The (100) surface of Sc3InN4 (space group I4/mmm) (11.3 Å film) was studied in r²SCAN, where its mean distance to the nearest neighbour equals 2.222 Å, its distance between the film's outermost nuclei equals 9.198 Å and its shortest distance between two atoms equals 2.183 Å. Within rVV10, S at the Br position (S_Br) (site 1 of 2) in Br₃Cl₃Ru₂ (space group No. 38) (x_S = 16.7%) is found to have a lattice constant a of 5.806 Å, a lattice constant b of 10.71 Å, a lattice constant c of 6.219 Å, a mean distance from the doped site to its 2 nearest neighbours of 2.225 Å and a change in volume per atom of -1.821 %. The (11-20) surface of Ga2AlAs2Sb (space group P3m1) (6.3 Å film) was studied in GGA-PBE, where its mean distance to the nearest neighbour equals 2.515 Å, its distance between the film's outermost nuclei equals 4.980 Å and its shortest distance between two atoms equals 2.453 Å. Within GGA-PBEsol, a (100)-oriented ordered Si$_{1.5}$Ge$_{0.5}$C surface (space group Imm2, No. 44) (6.2 Å thick film) is found to have a surface energy of 1.62 J/m². Within HSE06@PBE, ordered Sn$_{0.5}$Ge$_{0.5}$O$_2$ (space group P2/c, No. 13) is found to have a theoretical widest gap near the Fermi level of 3.487 eV and a theoretical gap between filled and empty levels of 3.487 eV. a (001)-oriented rock-salt LiCl surface (space group Fm$\bar{3}$m, No. 225) (15.4 Å thick film) was studied in LAK, where its ionization potential equals 7.54 eV. Tungsten at the titanium position (W$_{Ti}$) in H-phase Ti$_2$AlN (sublattice concentration 1/16) was studied in PET-OMAD-S (machine-learned potential), where its substitution energy equals 1.94 eV. A neutral Cu interstitial in MgHgZnTe3 (space group P3m1) (24-atom cell, from the pure elements) was studied in GGA-PBEsol (remark: doubtful), where its defect formation energy equals 1.27 eV. Within WC, a (110)-oriented fct FePt surface (9.5 Å thick film) (remark: doubtful: it includes the strain energy of another functional's geometry) is found to have a surface energy of 2.50 J/m². Nitrogen at the carbon position (N$_{C}$) (site 1 of 6) in TaSiC$_2$ (space group P3m1, No. 156) (sublattice concentration 1/24) was studied in r2SCAN+D3(BJ)-ATM, where its substitution energy equals -1.09 eV. ScInGa$_2$N$_4$ (space group P1, No. 1) was studied in PET-MAD-S 1.6 (machine-learned potential), where its energy of formation equals -0.78 eV per atom. A thin (11$\bar{2}$0)-oriented layer of Ca$_2$N (thickness ~9 Å, Ba replacing the outermost Ca atoms) was studied in r²SCAN, where its work function equals 2.02 eV.